Computed values

We ran DFT-PBEsol on a neutral Ca monovacancy in fluorite CaF₂ (24 atoms per supercell) and found that its net spin moment of the cell is 2 μB and its largest spin moment on one atom is 0.136 μB.

Experiment gives SiO2 (amorphous) a mean surface energy of 0.259 J/m² (296 K, surface in air, HF solution calorimetry). When the (100) surface of stishovite (SiO2) in P42/mnm (14.7 Å film) is calculated with DFT-PBEsol, the surface energy is 1.3 J/m2.

When a (100)-oriented surface of MnCoCTe in Pmn2₁ (8.8 Å thick film) is calculated with SevenNet-l3i5 (machine-learned potential), the surface energy is 0.0 J/m2.

We ran DFT (LDA) on VHf₂S₄Se₂ in Cm (remark: doubtful: it includes the strain energy of another functional's geometry) and found that its energy of formation is -1.4 eV/atom.

We ran DFT-r2SCAN on a (110)-oriented surface of NbYBa₂O₆ in Fm3̄m (6.0 Å thick film) and found that its electron affinity is 2.4 eV.

We ran vdW-DF2 on a (110)-oriented surface of L10 ZnNi in P4/mmm (9.6 Å thick film) and found that its density of states within about 0.2 eV of the Fermi level is 0.434 states/eV per atom.

When a (001)-oriented surface of VInO₃ in Pnma (7.8 Å thick film) is calculated with DFT-PBEsol, the net moment is 0.3 μB/atom.

When Cu substituting for Ni in NiCsCl₃ in P6₃/mmc (25% Cu doping) is calculated with DFT-PBEsol, the net spin moment of the cell is 7 μB and the largest spin moment on one atom is 1.426 μB.

In the lab, AlCuSe2 (I-42d) shows a = 5.604, c = 10.977 Å (chalcopyrite). When chalcopyrite AlCuSe₂ in I4̄2d is calculated with DFT-PBEsol, the lattice constant a is 5.562 Å and the lattice constant c is 11.04 Å.

When L12 AuPd₃ is calculated with EAM (force field), the shear modulus (Hill average) is 41.52 GPa, the Young's modulus (Hill average) is 115.8 GPa, the energy of mixing from Pd and Au in the Fm-3m structure is -29.40 meV/atom, the Poisson's ratio (Hill average) is 0.394, the longitudinal speed of sound in a polycrystal is 4.114 km/s and the transverse speed of sound in a polycrystal is 1.720 km/s.

When Zn₃Cd₂S₃Se₂ in R3m is calculated with Stillinger-Weber (force field), the volume is 23 Å³/atom.

We ran PBE0@PBE on a nanosheet of Bi₂Sb₂Se₃S₃ in Cm (1-layer-thick film) and found that its computed band gap is 1.8 eV.